Computed values

| Crystal | Space group | Theory | DOS at E_F [per eV per atom] |
|---|---|---|---|
| orthorhombic Sc2Zn2In intermetallic | Cmmm | r2SCAN | 0.75 |
| tetragonal Cr2NiRh5 intermetallic | I4/mmm | r2SCAN | 1.10 |
| orthorhombic TaPd5Pt6 intermetallic | Immm | r2SCAN | 1.05 |
| rhombohedral gallium titanium selenide (GaTi4Se8) | R-3m | r2SCAN | 0.38 |
| Cu2InCl6 | C2/c | r2SCAN+U+rVV10 | 0.099 |
| tetragonal ScRuZn2 intermetallic | I4/mmm | r2SCAN | 0.34 |
| GdRu4B4 | I41/acd | r2SCAN | 0.75 |
| orthorhombic zirconium cobalt silicide (Zr2Co3Si5) | Ibam | r2SCAN | 0.27 |
| Ba8As5Se | I-4 | r2SCAN+rVV10 | 0.81 |
| tetragonal Ba3CaAu4 intermetallic | P4/mmm | r2SCAN | 0.73 |
| monoclinic SnGe4Se5 | C2/m | r2SCAN | 0.002 |
| Sc5Ru4Zn | P4/mmm | r2SCAN | 0.61 |
| HoInTe2 | R-3m | r2SCAN+rVV10 | 0.018 |
| Y3Zr3NiTe2 | P-62m | r2SCAN | 0.66 |
| tetragonal Li4Hg intermetallic | I4/m | r2SCAN | 0.37 |
| trigonal Ti3Ni4Al2 intermetallic | P-3m1 | r2SCAN | 0.80 |
| orthorhombic Er6Ni2Ga intermetallic | Immm | r2SCAN | 0.78 |
| tetragonal La5Ru2Ga intermetallic | I4/mcm | r2SCAN | 1.06 |
| tetragonal lanthanum vanadium silicide (LaVSi) | P4/nmm | r2SCAN | 0.63 |
| tetragonal Ta3Rh intermetallic | P4/mmm | r2SCAN | 0.73 |
| monoclinic silver fluoride (Ag6F5) | C2/m | r2SCAN | 0.14 |
| hexagonal V4SnGeC2 | P-6m2 | r2SCAN | 0.59 |
| tetragonal HfTiCu3 intermetallic | P4/nmm | r2SCAN | 0.29 |
| triclinic NiPd8Au2 intermetallic | P-1 | r2SCAN | 0.87 |
| triclinic V2W3 intermetallic | P-1 | r2SCAN | 0.56 |
| Y3NiZn3Ge2 | P-62m | r2SCAN | 0.36 |
| tetragonal Pd9ZnIn2 intermetallic | P4/mmm | r2SCAN | 0.84 |
| hexagonal ZrAuZn intermetallic | P63/mmc | r2SCAN | 0.46 |
| orthorhombic copper aluminum silicide (Cu8AlSi2) | Immm | r2SCAN | 0.24 |
| Ba3Pd4Si4 | Immm | r2SCAN | 0.53 |
| orthorhombic La6Fe2Zn intermetallic | Immm | r2SCAN | 0.82 |
| orthorhombic SrAl intermetallic | Pmmn | r2SCAN | 0.42 |